DFT results

Cl6NaRbU (P-31c, trigonal) by r2SCAN+U -> other spins edge below the valence band top 1.57 eV, other spins edge above the conduction band bottom 0.91 eV
Cr5GaSe8 (C2/m, monoclinic) by DFT-r2SCAN -> other spins edge below the valence band top 0.34 eV, other spins edge above the conduction band bottom 0.52 eV
AsMgMnO5 (P212121, orthorhombic) by r2SCAN+U -> other spins edge below the valence band top 1.25 eV, other spins edge above the conduction band bottom 1.55 eV
Cl8CrNa5 (Cmmm, orthorhombic) by r2SCAN+U+rVV10 -> other spins edge below the valence band top 0.09 eV, other spins edge above the conduction band bottom 1.35 eV